α-quartz SiO$_2$ (P3$_2$21), F–B defect pair (F$_\text{i}$–B$_\text{Si}$), q = -1, point group C1
functional: r²SCAN
mean separation of the defect's boron atom from 3 neighbouring oxygen atoms: 1.365 Å
F–Si bond length at the defect: 1.638 Å
total spin magnetic moment: 1 Bohr magnetons